DFT results

| Compound | System | Method | Remark | Result |
|---|---|---|---|---|
| Ir(111)-(2×2) with 0.25 ML of O in fcc sites | C atom (bonded to 2 H and 2 C; one of 2 alike) of intact adsorbed (1,3-cyclohexadiene)(methylcyclopentadienyl)iridium, at a coverage of 0.98/nm² | r²SCAN ΔSCF on r²SCAN+rVV10 geometries | its lab check passed, but had no case like this; the hole is probably overscreened in this small cell | core-level C 1s binding energy (from the Fermi level, calibrated to one measured line) 284.44 eV |
| amorphous SiO2 with a surface OH density of 4.1 nm⁻² | C atom (in C2H8NOSi; bonded to 3 H and N; one of 2 alike) of the adsorbed product of the step O-SiH(NMe2)2* + H2O → O-SiH(NMe2)(OH)* + HNMe2 (earlier: SiH(NMe2)3 binds at O-H and loses NMe2 as HNMe2), at a coverage of 0.69/nm² | r²SCAN ΔSCF on r²SCAN+rVV10 geometries | its lab check passed, but had no case like this; one small patch, and a learned potential made the glass; the surface is metastable, as it has a lower form; the product may have lower forms | core-level C 1s binding energy (from the vacuum level of the adsorbate-free surface, calibrated to one measured line) 291.32 eV |
| gaseous benzenethiol (PhSH) | C atom (bonded to H and 2 C; C-C 1.39 Å; the lower in binding energy of 2 such), isolated molecule | r²SCAN ΔSCF on r²SCAN+rVV10 geometries | - | core-level C 1s binding energy (from the vacuum level, calibrated to one measured line) 290.09 eV; core-level C 1s binding-energy shift (relative to C bonded to 4 H in gaseous CH4) -0.75 eV; initial-state part of the C 1s shift (relative to C bonded to 4 H in gaseous CH4) 0.78 eV; final-state (screening) part of the C 1s shift (relative to C bonded to 4 H in gaseous CH4) -1.53 eV |
| hydroxylated monoclinic ZrO2(-111) surface (4.5 bridging OH/nm²) | C atom (bonded to H and 2 O, and to O of the surface) of intact adsorbed HCOOH, at a coverage of 0.75/nm² | r²SCAN ΔSCF on r²SCAN+rVV10 geometries | its lab check passed, but had no case like this; at best metastable, as a reacted form is lower; a bond of the surface opens | core-level C 1s binding energy (from the vacuum level of the adsorbate-free surface, calibrated to one measured line) 293.68 eV |
| pristine copper (111) substrate | C atom (bonded to 3 H and P; one of 3 alike) of intact adsorbed PMe3, at a coverage of 1.14/nm² | r²SCAN ΔSCF on r²SCAN+rVV10 geometries | its lab check passed, but had no case like this; the hole is probably overscreened in this small cell | core-level C 1s binding energy (from the Fermi level, calibrated to one measured line) 284.94 eV |
| clean NiAl(110) | C atom (bonded to 3 H and Si; one of 2 alike) of intact adsorbed SiMe2(NMe2)2, at a coverage of 1.08/nm² | PBEsol ΔSCF on r²SCAN+rVV10 geometries | its lab check passed, but had no case like this; the hole is probably overscreened in this small cell | core-level C 1s binding energy (from the Fermi level, calibrated to one measured line) 284.98 eV |
| amorphous HfO2 with a surface OH density of 6.7 nm⁻² | C atom (bonded to 3 H and C) of intact adsorbed BuNH2, at a coverage of 0.84/nm² | HSE06 ΔSCF on r²SCAN+rVV10 geometries | its lab check passed, but had no case like this; one small patch, and a learned potential made the glass | core-level C 1s binding energy (from the vacuum level of the adsorbate-free surface, calibrated to one measured line) 289.88 eV |
| bare Mo(110) | C atom (bonded to 3 H and N; one of 2 alike) of intact adsorbed SiMe3(NMe2), coverage 0.89 per nm² | r²SCAN ΔSCF on r²SCAN+rVV10 geometries | its lab check passed, but had no case like this; at best metastable, as a reacted form is lower | core-level C 1s binding energy (from the Fermi level, calibrated to one measured line) 285.88 eV |